First-principles data

crystal, space group, functional, result
Al3GaO4, C2, DFT-PBEsol, average distance from Ga to its 4 nearest neighbors 2.069 Å; average distance from Al to its 4 nearest neighbors 1.914 Å
GaAl₃As₃Sb, "Cm, no. 8", DFT-HSE06, average distance from Ga to its 4 nearest neighbors 2.509 Å; average distance from Al to its 4 nearest neighbors 2.513 Å
In2Al5GaTe4S4, Cm, HSE06+D3, average distance from Ga to its 4 nearest neighbors 2.467 Å; average distance from Al to its 4 nearest neighbors 2.507 Å
GaAlIn₂ScN₅, "Cm, no. 8", DFT-HSE06, average distance from Ga to its 4 nearest neighbors 1.978 Å; average distance from Al to its 4 nearest neighbors 1.924 Å
GaAl₃P₄S₁₂Se₄, "P1, no. 1", DFT-r2SCAN, average distance from Ga to its 4 nearest neighbors 2.330 Å
Ga₃AlHg₂Se₄, "Cm, no. 8", DFT-PBEsol, average distance from Ga to its 4 nearest neighbors 2.461 Å; average distance from Al to its 4 nearest neighbors 2.445 Å
ordered Al₀.₂₅Ga₀.₇₅O, "C2, no. 5", DFT-PBEsol, average distance from Ga to its 4 nearest neighbors 2.037 Å; average distance from Al to its 4 nearest neighbors 1.894 Å
GaAlS₃, "Cc, no. 9", DFT-r2SCAN, average distance from Ga to its 4 nearest neighbors 2.298 Å; average distance from Al to its 4 nearest neighbors 2.270 Å
GaAlIn₃P₂As₃, "Pm, no. 6", DFT-HSE06, average distance from Ga to its 4 nearest neighbors 2.490 Å; average distance from Al to its 4 nearest neighbors 2.482 Å
ordered Al₀.₅Ga₀.₅Te, "Cm, no. 8", r2SCAN+D3(BJ), average distance from Ga to its 4 nearest neighbors 2.634 Å; average distance from Al to its 4 nearest neighbors 2.605 Å
Ga3Al2BAs6, Cm, DFT-HSE06, average distance from Ga to its 4 nearest neighbors 2.443 Å
Ga₅InTe₃Se₃, "Cm, no. 8", r2SCAN+D3(BJ), average distance from Ga to its 4 nearest neighbors 2.539 Å
GaAlZnSeTe₃, "P1, no. 1", DFT-PBEsol, average distance from Ga to its 4 nearest neighbors 2.586 Å
Ga₃Al₂Sb₃Se₃, "Pmm2, no. 25", DFT-r2SCAN, average distance from Ga to its 4 nearest neighbors 2.559 Å
InGa3As2Sb2, Cm, DFT-r2SCAN, average distance from Ga to its 4 nearest neighbors 2.581 Å
GaAlP₂Te₄Se₄, "P1, no. 1", DFT-HSE06, average distance from Ga to its 4 nearest neighbors 2.540 Å
GaIn₃K₄S₈, "P1, no. 1", DFT-r2SCAN, average distance from Ga to its 4 nearest neighbors 2.297 Å
MgAlGaSe2Te2, C2, DFT-HSE06, average distance from Ga to its 4 nearest neighbors 2.526 Å; average distance from Al to its 4 nearest neighbors 2.514 Å
ordered In₀.₅Ga₀.₅S, "C2/m, no. 12", r2SCAN+D3(BJ), average distance from Ga to its 4 nearest neighbors 2.403 Å; average distance from In to its 4 nearest neighbors 2.547 Å
GaAl₃In₂Te₅Se, "Cm, no. 8", HSE06+D3, average distance from Ga to its 4 nearest neighbors 2.647 Å; average distance from Al to its 4 nearest neighbors 2.622 Å
Al5GaTe6, Cm, r2SCAN+D3(BJ), average distance from Ga to its 4 nearest neighbors 2.636 Å; average distance from Al to its 4 nearest neighbors 2.634 Å
In5GaAl2As8, Amm2, DFT-HSE06, average distance from Ga to its 4 nearest neighbors 2.509 Å